Calculated properties

Task: estimate the r2SCAN+rVV10 result for Ba2Zn3Bi4 (Cmce).
Answer: barium 5p occupation number per atom 6.0, E<sub>F</sub>-referenced center of mass of the occupied Ba 5p partial DOS -13.66 eV, zinc 3d occupation number per atom 10, E<sub>F</sub>-referenced center of mass of the occupied Zn 3d partial DOS -7.26 eV, bismuth 6s occupation number per atom 1.9 and E<sub>F</sub>-referenced center of mass of the occupied Bi 6s partial DOS -10.65 eV

Task: estimate the r2SCAN+U+rVV10 result for Fr<sub>2</sub>LiCrCl<sub>6</sub> (P-3m1, No. 164).
Answer: mean Bader atomic volume of francium 40.1 Å3, mean Bader atomic volume of lithium 3.4 Å3, mean Bader atomic volume of chromium 9.1 Å3 and mean Bader atomic volume of chlorine 29.8 Å3

Q: What does r²SCAN give for SrPd<sub>2</sub>As (Pnma, No. 62)?
A: The real part of the dielectric function at 633 nm is 6.1 and the Im(ε) at 633 nm is 14.

Task: estimate the r²SCAN result for Mg<sub>14</sub>NiGa (Amm2, No. 38).
Answer: 3d-projected local density of states at the Fermi level per eV per nickel atom 0.46, 4s-projected local density of states at the Fermi level per eV per gallium atom 0.11 and 4p-projected local density of states at the Fermi level per eV per gallium atom 0.39

Q: What does r2SCAN+rVV10 give for NbH10C4OS2Cl3 (P1)?
A: The volume per atom is 13.0 Å^3/atom.

Task: estimate the r²SCAN result for Ca3AuN (Pnma).
Answer: formation enthalpy -0.85 eV atom⁻¹

Task: estimate the HSE result for KTl<sub>2</sub>Sb (Cmcm, No. 63).
Answer: computed E<sub>gap</sub> 0.00 eV

Task: estimate the r²SCAN result for BaGaSi (P-6m2, No. 187).
Answer: volume per atom 26.7 Å^3/atom

Q: What does r2SCAN+rVV10 give for C<sub>14</sub>H<sub>34</sub>B<sub>18</sub>CoOS<sub>4</sub> (P1, No. 1)?
A: The formation enthalpy is -0.11 eV atom⁻¹.

Q: What does r²SCAN give for Hf<sub>3</sub>RhN (Cmcm, No. 63)?
A: The volume per atom is 16.2 Å^3/atom.

Task: estimate the r²SCAN result for SnGe (P6<sub>3</sub>mc, No. 186).
Answer: spectral reflectance R(λ) at 450 nm 53 %, spectral reflectance R(λ) at 550 nm 47 %, spectral reflectance R(λ) at 633 nm 44 % and spectral reflectance R(λ) at 650 nm 44 %

Task: estimate the r²SCAN result for SrCu4Ag (Cmmm).
Answer: bulk modulus B<sub>0</sub> 87 GPa

Q: What does r²SCAN give for lithium hydroxide chloride (Li<sub>2</sub>(OH)Cl) (Pnma, No. 62)?
A: The EFG tensor eigenvalue V<sub>zz</sub> for Cl is -2.28 ×10²¹ V/m², the EFG asymmetry (Cl) is 0.74, the modulus of the chlorine nuclear quadrupole coupling e²Qq/h is 4.51 MHz and the maximum chlorine nuclear quadrupole resonance (NQR) frequency is 2.45 MHz.

Task: estimate the r²SCAN result for Y<sub>5</sub>Rh<sub>4</sub>Si<sub>10</sub> (P4/mbm, No. 127).
Answer: mean Bader atomic volume of yttrium 14.7 Å3, mean Bader atomic volume of rhodium 20.7 Å3 and mean Bader atomic volume of silicon 18.1 Å3

Q: What does r2SCAN+U give for Mg<sub>2</sub>NiTa<sub>2</sub>O<sub>8</sub> (C2/c, No. 15)?
A: The B/G is 2.15, the longitudinal sound velocity v<sub>L</sub> is 6.11 km/s, the sound velocity v<sub>T</sub> (shear mode) is 3.27 km/s, the average sound velocity is 3.65 km/s, the θ<sub>D</sub> is 489 K and the κ<sub>ph</sub>,min is 1.4 W m-1 K-1.

Q: What does r2SCAN+rVV10 give for In<sub>3</sub>SI<sub>7</sub> (P3m1, No. 156)?
A: The mean Bader atomic volume of indium is 17.3 Å3, the mean Bader atomic volume of sulfur is 31.9 Å3 and the mean Bader atomic volume of iodine is 44.1 Å3.

Task: estimate the r2SCAN+U result for Ra<sub>2</sub>NiF<sub>6</sub> (I4/mmm, No. 139).
Answer: convex hull distance ΔE<sub>hull</sub> 0.0 meV atom⁻¹, density ρ 7.29 g/cc and spin-orbit-corrected formation energy per atom -3.522 eV atom⁻¹

Q: What does r²SCAN give for BaLaCu10 (Pmmm)?
A: The smallest copper–copper separation d<sub>min</sub> is 2.48 angstrom, the minimum lanthanum–copper bond distance d<sub>min</sub> is 2.99 angstrom and the minimum barium–copper bond distance d<sub>min</sub> is 3.08 angstrom.

Q: What does r²SCAN give for La<sub>2</sub>Pt<sub>8</sub>Ge (Amm2, No. 38) (remark: metallic, and in good metals electrons carry most of the heat)?
A: The B/G is 2.96, the longitudinal sound velocity v<sub>L</sub> is 4.05 km/s, the sound velocity v<sub>T</sub> (shear mode) is 1.96 km/s, the average sound velocity is 2.20 km/s, the θ<sub>D</sub> is 245 K and the κ<sub>ph</sub>,min is 0.62 W m-1 K-1.

Task: estimate the r²SCAN result for LaY<sub>6</sub>In (P4/mmm, No. 123).
Answer: volume magnetization μ<sub>0M</sub> 0.036 T and electron spin polarisation at ε<sub>F</sub> 46 %

Task: estimate the r²SCAN result for ZrCu (Pnma).
Answer: mean Bader atomic volume of zirconium 16.3 Å3 and mean Bader atomic volume of copper 18.5 Å3

Task: estimate the r2SCAN+rVV10 result for AgBeCl<sub>4</sub> (I-4, No. 82).
Answer: formation enthalpy -1.08 eV atom⁻¹

Task: estimate the r²SCAN result for aluminum niobate (AlNbO<sub>4</sub>) (P2/c, No. 13).
Answer: bulk modulus B<sub>0</sub> 219 GPa

Q: What does r2SCAN+U give for ZnMo<sub>2</sub>O<sub>4</sub> (P1, No. 1)?
A: The magnetic moment is 0.00 μB per atom.

Q: What does r2SCAN+U give for PbCuNiF<sub>6</sub> (C2/c, No. 15)?
A: The minimum copper–fluorine bond distance d<sub>min</sub> is 1.91 angstrom, the minimum nickel–fluorine bond distance d<sub>min</sub> is 1.99 angstrom and the minimum lead–fluorine bond distance d<sub>min</sub> is 2.45 angstrom.

Q: What does r²SCAN give for TiP<sub>4</sub> (C2/c, No. 15)?
A: The density of states at the Fermi energy is 0.36 per eV per atom.

Q: What does r2SCAN+rVV10 give for orthorhombic AsClF2 (Ama2)?
A: The convex hull distance ΔE<sub>hull</sub> is 33 meV atom⁻¹, the energy of cohesion is 3.34 eV atom⁻¹ and the density ρ is 3.13 g/cc.

Task: estimate the HSE result for Sr<sub>2</sub>InRhO<sub>5</sub> (Cmc2<sub>1</sub>, No. 36).
Answer: computed E<sub>gap</sub> 2.75 eV

Task: estimate the r²SCAN result for Ba<sub>3</sub>Sr<sub>3</sub>Mg<sub>2</sub> (Immm, No. 71).
Answer: shear elastic modulus 8.5 GPa, E-modulus 20.9 GPa, Poisson's ratio 0.22, density ρ 2.97 g/cc, modulus of hydrostatic compression 12.6 GPa and universal anisotropy 0.49

Task: estimate the r²SCAN result for CmIrO<sub>4</sub> (P2<sub>1</sub>/c, No. 14).
Answer: oxygen 2p occupation number per atom 4.8 and E<sub>F</sub>-referenced center of mass of the occupied O 2p partial DOS -3.97 eV

Task: estimate the r2SCAN+rVV10 result for GaSb<sub>3</sub>Se<sub>6</sub> (Cmc2<sub>1</sub>, No. 36).
Answer: formation enthalpy -0.30 eV atom⁻¹

Task: estimate the r²SCAN result for VWCoIr (Pmmm, No. 47).
Answer: shear elastic modulus 126 GPa, E-modulus 328 GPa, Poisson's ratio 0.30, density ρ 15.1 g/cc, modulus of hydrostatic compression 269 GPa and universal anisotropy 1.1